First-principles data

According to r2SCAN, Fe6NiIr (P4/mmm) has an electric field gradient Vzz at Ni of 1.18 ×10²¹ V/m², a (Vxx − Vyy)/Vzz at the Ni site of 0.00, a magnitude of the Ni quadrupole coupling constant of 4.61 MHz and a frequency of the uppermost Ni NQR line of 2.31 MHz.